formula; space group; theory; result
Pd8Pt2Ag; C2/m; r²SCAN; m(Pt) 0.39 μ_B
CoFeO(BO3) warwickite; Pnma; r2SCAN+U; "m(Co) -2.57 μ_B; m(Fe) 3.99 μ_B"